DFT results

Within r²SCAN+rVV10, the (100) facet of tetragonal strontium cobalt tungstate (film 11.0 angstroms in thickness) (remark: not the ground state) is found to have a magnetization M of 0.30 Bohr magnetons per atom. The point defect Ga_B in B1 Ru2 Si2 Y2 in C2/m, no. 12 (substitution level 1/4) was studied in hybrid DFT (HSE06) (remark: doubtful: it includes the strain energy of another functional's geometry), where its ΔE_sub equals 1.76 eV. The neutral point defect Ta_Li in Li1 Na2 S4 Ta1 in P-42m, no. 111 (32-atom cell, μi = μi(pure element)) was studied in SevenNet-0 (machine-learned potential), where its formation energy E_f equals 1.55 eV. Ir substituting for Rh (9-fold site) in ZrRhSn in P-62c (1 in 12) was studied in PET-MAD-S 1.6 (machine-learned potential), where its ΔE_sub equals 0.25 eV. Within rVV10, the neutral point defect Vac_Cu in Ag2 Cu1 Sn1 in P4/mmm, no. 123 (32-atom cell, μi = μi(pure element)) (remark: doubtful: it includes the strain energy of another functional's geometry) is found to have a formation energy E_f of -0.07 eV. Pd2 Sc3 in P4/mbm, no. 127 was studied in MS1, where its calculated electronic band gap equals 0.00 eV. The point defect Cl_B in B1 Pt2 Sr1 in P3_212, no. 153 (substitution level 1/9) was studied in DFT (r2SCAN), where its ΔE_sub equals 0.47 eV. Within r²SCAN+D3(BJ), Cd1 Mg3 S8 Zn4 in Cm, no. 8 is found to have a calculated largest gap near EF of 2.788 eV and a calculated energy gap between occupied and unoccupied states of 2.788 eV. A neutral Br vacancy in Li2PdBr6 in P-31m (27-atom cell) was studied in HISS, where its calculated largest gap near EF equals 2.037 eV, its calculated energy gap between occupied and unoccupied states equals 2.037 eV, its total spin moment per cell equals 1 Bohr magnetons and its maximum site-projected spin moment equals 0.458 Bohr magnetons. The (11-20) facet of potassium hexafluorobromate in R-3m, no. 166 (film 7.7 angstroms in thickness) was studied in optPBE-vdW, where its calculated minimum direct band gap equals 4.227 eV. Au2 Ni6 Pb11 Sn1 in Pm, no. 6 was studied in hybrid DFT (HSE06) (remark: doubtful: it includes the strain energy of another functional's geometry), where its formation energy equals 0.02 eV/atom. The point defect As_N (next to 2 Al, 3 In and 1 Sc) in Al1 In2 N4 Sc1 in P2/m, no. 10 (substitution level 1/16) was studied in optB88-vdW (remark: doubtful: it includes the strain energy of another functional's geometry), where its ΔE_sub equals 2.97 eV. Within r²SCAN+D3(BJ), the point defect Ru_Ta in Pd1 S6 Ta2 in C2/m, no. 12 (substitution level 1/6) is found to have a ΔE_sub of 3.49 eV. Within DFT-PBEsol, the (11-20) facet of AlB2-type hafnium diboride in P6/mmm, no. 191 (film 6.3 angstroms in thickness) is found to have a work function φ of 4.31 eV. In the lab, HfB2 (P6/mmm) shows a work function of 3.6 eV (298 K). Within DFT (LDA), Hf3 S2 Se8 Ta2 in Cm, no. 8 is found to have a mean density of states in a window of roughly ±0.4 eV centred on EF of 0.328 states/eV per atom. The (110) surface of epsilon-Ti2N in P42/mnm (3.5 Å film) was studied in hybrid DFT (HSE06) (remark: doubtful: it includes the strain energy of another functional's geometry), where its surface formation energy equals 2.61 J/m^2. Within DFT (r2SCAN), the neutral point defect Sn_Si (next to 2 C) in C3 Ge1 Si3 Sn1 in C2, no. 5 (32-atom cell, μi = μi(pure element)) is found to have a formation energy E_f of 2.23 eV. Within hybrid DFT (HSE06), Co12 P7 Zr2 in P-6, no. 174 (remark: doubtful: the run may have ended in a false, metastable or unconverged electronic or spin state) is found to have a mean density of states in a window of roughly ±0.4 eV centred on EF of 0.218 states/eV per atom, an electron spin polarization in an energy window around EF of 54.87 % and a maximum site-projected spin moment of 1.749 Bohr magnetons. Within MACE-MPA-0 (machine-learned potential), the neutral point defect La_i in La3 Pd1 in Cmcm, no. 63 (24-site supercell, μ_Pd at the Pd-rich limit) is found to have a formation energy E_f of 2.55 eV. Within hybrid DFT (HSE06), Cd1 S1 Te3 Zn3 in Cm, no. 8 is found to have a calculated electronic band gap of 1.63 eV. The neutral point defect Vac_Rh in Ga5 Rh2 in P-1, no. 2 (28-site supercell, μ_Ga at the Ga-rich limit) was studied in WC (remark: doubtful: it includes the strain energy of another functional's geometry), where its formation energy E_f equals 0.38 eV. Within DFT (LDA), an ultrathin sheet of Cl4 Mo1 O1 Tl1 in C2, no. 5 (number of layers: 2) (remark: doubtful) is found to have a magnetization M of 0.10 Bohr magnetons per atom. Within HSEsol, TaW4Mo in P-3m1 is found to have a mean density of states in a window of roughly ±0.4 eV centred on EF of 0.329 states/eV per atom. Within r²SCAN+D3(BJ)-ATM+SOC, YPtAg2 in I4/mmm is found to have a mean density of states in a window of roughly ±0.4 eV centred on EF of 0.293 states/eV per atom.